DFT results

r2SCAN meta-GGA predicts that a (010) slab of tantalum oxide (Ta2O5) (space group Cmmm, orthorhombic) (19.5 Å slab) (remark: doubtful: it includes the strain energy of another functional's geometry) has a surface energy σ of 0.8 J/m2.

DFT-LDA predicts that B2 AlNi (space group Pm-3m, cubic) has a DOS near E_F (about ±0.4 eV) of 0.430 states/eV per atom.

DFT-LDA gives a two-dimensional (2D) nanosheet of zirconium telluride (ZrTe5) (space group Cmcm, orthorhombic) (2L) (remark: doubtful) an energy of cleavage of 0.2 J/m2.

MACE-MPA-0+D3(BJ) (machine-learned potential) predicts that GaIn3Se3Te (space group P3m1, trigonal) has a bulk modulus of 28 GPa.

DFT (PBEsol) predicts that the (0001) surface of β-Si3N4 (space group P63/m) (7.3 Å film) has an average distance from each atom to its closest neighbor of 1.681 Å, a film thickness (nucleus to nucleus) of 6.395 Å and a closest atom–atom distance of 1.609 Å.

TPSS predicts that a neutral Mn-on-Se antisite in MnSe (space group R-3m) (28-atom cell) has a net magnetic moment of the simulation cell (spin only) of 3 μ_B and a largest atomic spin magnetic moment of 4.239 μ_B.

PBE+D3 gives a sheet of Ga2SeS (space group P3m1) (2 layers) a theoretical E_g^dir of 1.952 eV.

DFT-LDA predicts that AlGa2In9Se9Te3 (space group P31m, trigonal) (remark: doubtful: it includes the strain energy of another functional's geometry) has an enthalpy of mixing ΔH_mix from the P3m1 end members In3GaTeSe3 and In3AlTeSe3 of -0.563 meV/atom.

r2SCAN meta-GGA gives a substitutional F impurity at the O site in Ag4OS (space group P-43m, cubic) (1 out of 4) a theoretical largest gap near E_F of 0.556 eV and a theoretical E_gap (HOMO-LUMO) of 0.000 eV.

revPBE+D3(BJ) gives a neutral Sn-on-S antisite in SSe3Sn2 (space group P3m1, trigonal) (vs. pure elements, 24 atoms/cell) (remark: doubtful: it includes the strain energy of another functional's geometry) a ΔE_f of 0.9 eV.

revTPSS gives O substituting for C in Mo3CrCN3 (space group P3m1) (1 in 4) a DOS near E_F (about ±0.4 eV) of 0.479 states/eV per atom.

DFT (PBE) gives a neutral vacancy on the Nb sublattice (site 2 of 3) in tantalum niobium phosphide (TaNb6P7) (space group P-6m2, hexagonal) (cell size N_atoms = 42) an average outward breathing displacement of the defect's nearest neighbours of -0.005 Å and a maximum change in position of a host atom of 0.054 Å.

DFT-LDA gives AsGaIn2Sb2 (space group Imm2, orthorhombic) an E_form of -0.1 eV per atom.

HSE06 hybrid DFT gives a neutral vacancy on the N sublattice (site 3 of 4) in Ge3N4 (space group P31c, trigonal) (cell size N_atoms = 28) (remark: doubtful: the run may have ended in a false, metastable or unconverged electronic or spin state) a theoretical largest gap near E_F of 1.395 eV, a theoretical E_gap (HOMO-LUMO) of 0.000 eV, a net magnetic moment of the simulation cell (spin only) of 0.000 μ_B and a largest atomic spin magnetic moment of 0.000 μ_B.

DFT (PBE) predicts that the (10-10) surface of TaN (space group P-62m) (16.6 Å film) has an average distance from each atom to its closest neighbor of 2.093 Å, a film thickness (nucleus to nucleus) of 14.74 Å and a closest atom–atom distance of 2.050 Å.

HSE06@PBE predicts that a two-dimensional (2D) nanosheet of IPZn2 (space group R3m, rhombohedral) (2L) (remark: doubtful) has an IP of 5.0 eV.